Computed values

compound & space group & case & theory & remark & atomic p spin population ρp (PAW sphere) [electrons] \\
\hline
HfZrO4 & Pc & C on O's site next to Ti on Hf's site, polar orthorhombic phase, Hf and Zr in alternate (001) planes, charge +1, spin 1/2, on the O site with 2 Hf and 1 Zr at a mean 2.11 Å, about C1 symmetry, nucleus: O with 1 C at 1.38 Å, 1 Ti at 1.98 Å and 1 Zr at 2.27 Å, 1.38 Å from the atom with the most spin & HSE06 & this charge is never the stable one & 0.120 \\